When the gas-phase insertion CuCl + SiH2 → Cu(SiH2Cl) is calculated with ωB97X-D3(BJ), the Cu-Cl distance (broken bond, in the product) is 3.55 Å, the Cu-Cl Mayer bond order (broken bond, in the product) is 0.03, the Cu-Si distance (new bond in the product) is 2.25 Å, the Cu-Si Mayer bond order (new bond in the product) is 1.06, the Si-Cl distance (new bond in the product) is 2.09 Å and the Si-Cl Mayer bond order (new bond in the product) is 1.06.
When the reaction of F⁻ with the Ge(GeH3)(OH)2–H cluster model of Ge that breaks the Ge–H bond in water (with 3 extra explicit water molecules and 1 M etchant, via an associative route) is calculated with B3LYP-D4/C-PCM (remark: this method missed its lab check; ωB97M-V's barriers for Ge and SiGe are far above those from measured etch rates), the Gibbs energy rise at 25 °C (between the two points that set ωB97M-V's barrier) is 148.3 kJ/mol.
We ran RPBE//rev-vdW-DF2 on Si2Cl6* dissociation to 2 SiCl3* on the Si termination of Mo5Si3(110) (remark: the path may rise further; a lower path, on which other bonds change too, may exist; only an estimate, as no saddle converged) and found that its energy of the transition state relative to the gas-phase reactant is 1.60 eV.
When the gas-phase dissociative electron attachment e⁻ + AlH2I → AlHI⁻ + H is calculated with r2SCAN-D4//ωB97X-D3(BJ) (remark: not checked against measurements), the thermochemical threshold energy at 0 K is 1.64 eV.
When aluminum-on-rhodium-site plus rhodium monovacancy pair in RhAl (rhodium aluminide) in Pm-3m, no. 221 is calculated with RPBE (remark: the same calculation in r2SCAN missed its lab check on diffusion in compounds), the migration barrier is 3.18 eV and the activation energy of diffusion, formation plus migration (stoichiometric crystal at 300 °C) is 6.59 eV.
When an O atom (bonded to 3 In and 1 Zn; 3.21 Å from the defect) at an O vacancy (charge 0; the missing O was bonded to 2 In, 1 Ga and 1 Zn; nearest metals In at 2.0 Å, In at 2.1 Å, Ga at 2.4 Å, Zn at 2.4 Å and In at 3.2 Å) in amorphous InGaZnO4 is calculated with HSE06 on r2SCAN geometries (remark: such values missed their lab check; a learned potential made the glass), the quadrupole coupling C_Q of ¹⁷O is 1.42 MHz.
We ran ωB97M-V//ωB97X-D3(BJ) on the product complex of the gas-phase reaction Si(CH3)3(NHSi(CH3)3) + Si(OH)(OSiH3)3 → Si(CH3)3(OSi(OSiH3)3) + Si(CH3)3(NH2) (singlet; second reactant: a molecular model of a lone silanol; surface modeled: silica) (remark: not checked against measurements) and found that its enthalpy at 298 K relative to the separated reactants is -90.9 kJ/mol.
When lead-site indium in Pb2ZrTiO6 (PZT 50/50) in R3m, no. 160 (site 3a, first shell 9 × O at 2.77 Å on average, in the dopant's best-case growth limit, with In at -0.89 eV and Pb at 0 eV versus their elemental reference phases) is calculated with r2SCAN with HSE06 band edges (remark: not checked against measurements), the formation energy with Fermi level at valence band top (charge +1) is -0.62 eV, the formation energy with Fermi level at valence band top (charge 0) is 1.99 eV, the formation energy with Fermi level at valence band top (charge -1) is 3.97 eV and the formation energy with Fermi level in mid gap is 1.32 eV.